First-principles data

Calculations on La10Ga3Sb3 (P-62m) with DFT (r2SCAN) yield a resistivity times mean free path along worst axis of 69.8 ×10⁻¹⁶ Ω m² and a spin polarisation of current of 34 %. With DFT (r2SCAN), we obtain for Ag3 F7 Ti1 (R3m) a bulk over shear modulus of 3.72, a longitudinal sound speed of 4.07 km/s, a transverse sound speed of 1.81 km/s, a mean sound speed of 2.04 km/s, a Debye temperature of 257 K and a minimum lattice thermal conductivity of 0.77 W/(m K). Calculations on Au3 Cu1 Sb4 Sr2 (P-4m2) with r2SCAN+rVV10 yield a states at the Fermi level of 0.29 per eV per atom. Calculations on Rb1 S4 Se1 (P-1) with r2SCAN+rVV10 shifted to the HSE06 gap yield a calculated onset above band gap of 0.17 eV, an onset of direct absorption at 10 per μm of 2.37 eV, a direct absorption at 589 nm of 1.8 per μm and an efficiency of an ideal solar cell 0.5 μm thick by direct absorption of 22.0 %. With DFT (r2SCAN), we obtain for B1 Ni2 Rh4 Zr2 (I4/mmm) a formation energy of -0.78 eV/atom. Calculations on Na2 Pb1 Pu1 S4 (P2/m) with DFT (r2SCAN) yield a sizes of spin moments (with spin-orbit coupling, Pu) of 3.88 μB. Calculations on Sr3Ir2In3 (Cmcm) with DFT (r2SCAN) yield an interband ε2 (0.5 eV) of 61, an interband ε2 (0.75 eV) of 45, an interband ε2 (1 eV) of 34, an interband ε2 (1.25 eV) of 19, an interband ε2 (1.5 eV) of 14 and an interband ε2 (2 eV) of 14. Calculations on GdNi4B (P6/mmm) with DFT (r2SCAN) yield a field gradient Vzz (B) of -0.52 ×10²¹ V/m², a field gradient's asymmetry (B) of 0.00, a quadrupole coupling size (B) of 0.510 MHz and a highest NQR line (B) of 0.255 MHz. Calculations on Ba2 Br1 H1 O1 (P3m1) with r2SCAN+rVV10 yield a hole mass (in the ab plane) of 5.3 m_e and a hole mass (along c) of 17 m_e. With DFT (r2SCAN), we obtain for Co1 Ni1 Y2 (P21/m) a nearest neighbours (Co–Ni) of 2.36 Å and a nearest neighbours (Y–Co) of 2.86 Å. With DFT (r2SCAN), we obtain for Ba2ThO4 (Pbam) an electron mass (along c) of 0.51 m_e, an electron mass (along b) of 0.85 m_e and an electron mass (along a) of 1.0 m_e. Calculations on Pt1 Sc1 (Cmcm) with DFT (r2SCAN) yield a nearest neighbours (Sc–Pt) of 2.69 Å.